Computed values

Crystal; Symmetry; Case; Theory; Remark; Result
intermetallic CsPb; #142; neutral Cs vacancy, 16f (0.12, 0.37, 0.12), under cesium-rich growth conditions; r²SCAN; -; formation energy E_f 1.1 eV
okayamalite (Ca2SiB2O7); -; Ca vacancy; r2SCAN with HSE06 band edges; -; "no. of unpaired e⁻ (charge -1) 1; no. of unpaired e⁻ (charge -2) 0.00"
CdGaSbS; #160; S vacancy; HSE06; further charges may be stable; "(+2/0) transition level above the valence band 0.03 eV; (+2/0) transition level below the conduction band 0.88 eV"
CuMn(PO4)2; P21/m; -; r²SCAN; -; "shortest P–O distance 1.50 Å; shortest Mn–O distance 1.85 Å; shortest Cu–O distance 1.86 Å"
CaAgF3 (calcium silver fluoride); #62; (010)-oriented surface, terminated by F over Ca, from the bulk band edges; HSE06; -; ionization potential 6.9 eV
Ca2BiF; P21/c; Bi vacancy, in the growth that favours it most; r2SCAN+rVV10 with HSE06 band edges; -; "formation energy at the VBM for charge state +3 0.43 eV; formation energy at the VBM for charge state +2 0.21 eV; formation energy at the VBM for charge state +1 0.66 eV; formation energy at the VBM for charge state 0 1.95 eV; formation energy at the VBM for charge state -1 3.60 eV"
cubic aluminum phosphide; -; S substituting for P, Δμ at the growth limit of lowest defect ΔHf; r2SCAN with HSE06 band edges; further charges may be stable; "formation energy at the VBM for charge state +1 -1.31 eV; formation energy at the VBM for charge state 0 0.93 eV"
wurtzite beryllium oxide; #186; Li–vacancy complex (Li_Be–V_Be); HSE06; "Li_Be–v_Be(+2) can rearrange into a lower defect; the host may rearrange around Li_Be–v_Be(+2); Li_Be–v_Be can rearrange into a lower defect"; association energy for p-type limit, EF = Ev (energy released on pairing) 0.24 eV
K3P6N11; #213; C substituting for N, 8c site (0.2, 0.2, 0.2); r2SCAN with HSE06 band edges; -; photoluminescence linewidth at 300 K for recombination of a conduction-band electron with the defect in charge state 0 0.75 eV
Mg2HgZnS4 (magnesium mercury zinc sulfide); #121; excess electron self-trapped as a small polaron; r²SCAN; no self-trapped carrier was found; EST 0.00 eV
Sr2Mn3Bi2O2 (strontium manganese bismuth oxide); #139; (001)-oriented surface, terminated by Bi over 2 Mn and, on the other side, terminated by Sr over MnO2; r²SCAN; -; "average surface energy 0.95 J/m2; isotropic part of the mean tensile surface stress 2.1 N/m"
beta-lanthanum disulfide; -; S vacancy, 4c site (0.39, 0.25, 0.14); HSE06; -; "(+2/0) transition level above the valence band 0.41 eV; (+2/0) transition level below the conduction band 0.90 eV"
V0.778Nb0.222Si2; #180; disordered solid solution; r²SCAN; -; "mean first-shell distance R for Nb–Si pairs 2.64 Å; mean first-shell distance R for V–Si pairs 2.59 Å"
NbO(AsO4); P4/n; Mo on As's site; r2SCAN with HSE06 band edges; further charges may be stable; free-to-bound emission linewidth at 300 K (hole capture in charge state 0) 0.69 eV
Pt2ZrGa; Cmcm; dilute Te solute; r²SCAN; "it replaces Ga; with a chemical potential of -0.72 eV for the replaced atom"; solution energy E_sol (elemental solute reference) 1.06 eV
Mn2CrSbO6; #14; (101)-oriented surface, terminated by O over O, O and Mn2CrSb; r2SCAN+U; -; specific surface energy 1.2 J/m2